First-principles data

[r²SCAN ΔSCF on r²SCAN+rVV10 geometries] low-cristobalite SiO2 (101) facet terminated by single silanols at 4.9/nm², O atom (in C4H12NO3Si; bonded to H and O; donating an H bond to O) of the adsorbed product of the step O-SiH2(NEt2)* + O3 → O-SiH(NEt2)(OOOH)* (earlier: SiH2(NEt2)2 binds at O-H and loses NEt2 as HNEt2), areal coverage of 0.61 per square nanometer (remark: its lab check passed, but had no case like this; the product may have lower forms): O 1s BE shift from the substrate line (initial-state part only) = 1.94 eV